copper niobium selenide (No. 111), substitutional Sb impurity at the Nb site, 1 in every 4, with -3% equibiaxial strain parallel to (001) in the ordered crystal's frame by DFT-PBEsol → substitution energy 4.27 eV
NbHfCN (No. 156), substitutional O impurity at the N site, 1-in-9 replacement by DFT-PBE (remark: doubtful: it includes the strain energy of another functional's geometry) → substitution energy -1.56 eV
hafnium mononitride (No. 194), substitutional F impurity at the N site, doped at 1 in 18, biaxially strained by -3% in the (0001) plane by DFT-PBE → substitution energy 0.94 eV
IrRu5 (No. 155), substitutional Pt impurity at the Ir site, 1-in-4 replacement by LAK (remark: doubtful: it includes the strain energy of another functional's geometry) → substitution energy 0.31 eV